DFT results

With DFT-LDA, we obtain for barium-doped ZrO$_2$ in the polar Pca2_1 phase, Ba on 3.12% of cation sites with compensating V_O on 1.56% of O sites ((111) film at +3% biaxial strain, one quasi-random Zr31BaO63 cell, uniform polarization reversal with the polar and spacer layers swapping roles) (remark: not checked against measurements) a ferroelectric switching barrier of 22.8 meV per formula unit, a ΔE(reversed − initial), same dopant site occupancy of 12.3 meV per formula unit and a P$_{sp}$ (half the switching charge along c) of 43.6 μC/cm2.

With DFT-LDA, we obtain for Pca2₁ Hf$_{0.5}$Zr$_{0.5}$O$_2$ with 12.5% La on cation sites and 6.25% F on anion sites (stress-free, one quasi-random Hf14Zr14La4O60F4 cell, uniform polarization reversal through the tetragonal structure) (remark: not checked against measurements; the tetragonal structure is distorted) a ferroelectric switching barrier of 43.3 meV per formula unit, a ΔE(reversed − initial), same dopant site occupancy of 31.0 meV per formula unit and a P$_{sp}$ (half the switching charge along c) of 42.6 μC/cm2.

With DFT (PBEsol), we obtain for polar orthorhombic (Pca21) Hf0.5Zr0.5O2 with Ga on 12.5% of the cation sites and Nb on 12.5% of the cation sites (stress-free, one quasi-random Hf12Zr12Ga4Nb4O64 cell, lowest unconstrained path found for polarization reversal in 32 formula units) (remark: not checked against measurements; the saddle is unconfirmed) a ferroelectric switching barrier of 6.3 meV per formula unit.

With DFT (PBEsol), we obtain for polar orthorhombic (Pca21) HfO2 (stress-free, uniform polarization reversal through the tetragonal structure) (remark: not checked against measurements) a ferroelectric switching barrier of 79.8 meV per formula unit.

Calculations on Sc-doped wurtzite AlN with Sc on 41.7% of cation sites, filling adjacent (0001) planes one after another (stress-free, Al28Sc20N48 cell, lowest unconstrained path found for polarization reversal in 48 formula units) with DFT (PBEsol) (remark: not checked against measurements; its saddle is one of uniform reversal) yield a ferroelectric switching barrier of 31.8 meV per formula unit.

Calculations on polar orthorhombic (Pca21) HfO2 with Ba on 3.12% of the cation sites and compensating vacancies on 1.56% of the O sites ((001) film at +2% biaxial strain, one quasi-random Hf31BaO63 cell, uniform polarization reversal with the polar and spacer layers swapping roles) with r2SCAN meta-GGA (remark: not checked against measurements) yield a ferroelectric switching barrier of 17.8 meV per formula unit, a ΔE(reversed − initial), same dopant site occupancy of 16.3 meV per formula unit and a P$_{sp}$ (half the switching charge along c) of 38.4 μC/cm2.

Calculations on calcium- and hafnium-codoped wurtzite GaN, with 12.5% and 12.5% of cation sites occupied, respectively (stress-free, one quasi-random Ga36Ca6Hf6N48 cell, lowest unconstrained path found for polarization reversal in 48 formula units) with r²SCAN+rVV10 (remark: not checked against measurements) yield a ferroelectric switching barrier of 75.2 meV per formula unit.

With r²SCAN+rVV10, we obtain for polar orthorhombic (Pca2_1) HfO$_2$, Si on 6.25% of cation sites, dopants filling adjacent cation planes in turn, planes normal to the polar phase's c axis (stress-free, Hf30Si2O64 cell, uniform polarization reversal with oxygen crossing the cation planes, through Pbcm) (remark: not checked against measurements) a ferroelectric switching barrier of 203.7 meV per formula unit, a ΔE(reversed − initial), same dopant site occupancy of 0.0 meV per formula unit and a P$_{sp}$ (half the switching charge along c) of 76.2 μC/cm2.

With r²SCAN+rVV10, we obtain for Ti-doped polar orthorhombic ZrO$_2$ (Pca2₁) with Ti on 6.25% of cation sites ((111) film at 0% biaxial strain, one quasi-random Zr30Ti2O64 cell, lowest unconstrained path found for polarization reversal in 32 formula units) (remark: not checked against measurements) a ferroelectric switching barrier of 30.2 meV per formula unit.

Calculations on wurtzite AlN with La on 16.7% of the cation sites (stress-free, one quasi-random Al40La8N48 cell, lowest unconstrained path found for polarization reversal in 48 formula units) with HSE06 on r²SCAN+rVV10 geometries (remark: not checked against measurements) yield a ferroelectric switching barrier of 40.1 meV per formula unit.

With r²SCAN+rVV10, we obtain for magnesium-doped Hf$_{0.5}$Zr$_{0.5}$O$_2$ in the polar Pca2_1 phase, Mg on 3.12% of cation sites with compensating V_O on 1.56% of O sites ((001) film at -2% biaxial strain, one quasi-random Zr16Hf15MgO63 cell, lowest unconstrained path found for polarization reversal in 32 formula units) (remark: not checked against measurements; the path passes a structure below both polar states) a ferroelectric switching barrier of 29.3 meV per formula unit.

With DFT (PBEsol), we obtain for orthorhombic Pca2_1 HfO$_2$ doped with Si on 3.12% of the cation sites, with uncompensated vacancies on 1.56% of the O sites (stress-free, one quasi-random Hf31SiO63 cell, uniform polarization reversal with the polar and spacer layers swapping roles) (remark: not checked against measurements; another path to the same state is lower) a ferroelectric switching barrier of 90.1 meV per formula unit.

Calculations on Al$_{0.83}$Sc$_{0.17}$N (wurtzite), Ga content 16.7% of cation sites (stress-free, one quasi-random Al32Sc8Ga8N48 cell, lowest unconstrained path found for polarization reversal in 48 formula units) with DFT (PBEsol) (remark: not checked against measurements) yield a ferroelectric switching barrier of 76.4 meV per formula unit.

With HSE06 on r²SCAN+rVV10 geometries, we obtain for AlN (wurtzite), Y content 33.3% of cation sites (stress-free, one quasi-random Al32Y16N48 cell, lowest unconstrained path found for polarization reversal in 48 formula units) (remark: not checked against measurements) a ferroelectric switching barrier of 22.8 meV per formula unit.

With DFT (PBEsol), we obtain for lead-doped Hf$_{0.5}$Zr$_{0.5}$O$_2$ in the polar Pca2_1 phase, Pb on 9.38% of cation sites with compensating V_O on 4.69% of O sites (stress-free, one quasi-random Zr15Hf14Pb3O61 cell, lowest unconstrained path found for polarization reversal in 32 formula units) (remark: not checked against measurements) a ferroelectric switching barrier of 41.0 meV per formula unit.

With r2SCAN meta-GGA, we obtain for polar orthorhombic (Pca21) Hf0.5Zr0.5O2 ((111) film at 0% biaxial strain, one quasi-random Hf16Zr16O64 cell, uniform polarization reversal with oxygen crossing the cation planes, through Pbcm) (remark: not checked against measurements) a ferroelectric switching barrier of 164.3 meV per formula unit and a P$_{sp}$ (half the switching charge along c) of 68.5 μC/cm2.